Computed values

HSE06 on r2SCAN geometries run on low-density a-InGaZnO4 (ρ = 5.53 g/cm³), O atom (bonded to 2 In, 1 Ga and 1 Zn; 3.58 Å from the defect) at an O vacancy holding two H (charge +2; as one H on metal and a hydroxyl; the missing O was bonded to 2 In and 2 Zn; nearest metals In at 1.9 Å, In at 2.1 Å, Zn at 2.4 Å, Zn at 3.1 Å and Ga at 3.6 Å) (remark: such values missed their lab check; a learned potential made the glass) finished: ¹⁷O quadrupolar coupling constant C_Q = 2.32 MHz
r2SCAN with semicore states run on a-InGaZnO (In:Ga:Zn = 3:1:1), O atom (bonded to 2 In and 1 Ga at 1.83 to 2.12 Å), quenched structure 2, no defects (remark: such values missed their lab check; a learned potential made the glass) finished: ¹⁷O quadrupolar coupling constant C_Q = 5.75 MHz